Computed values

Q: What does r2SCAN give for CaIrZnGe2 (I-4m2, #119)?
A: The R at λ = 450 nm is 43 %, the R at λ = 550 nm is 41 %, the R at λ = 633 nm is 38 % and the R at λ = 650 nm is 40 %.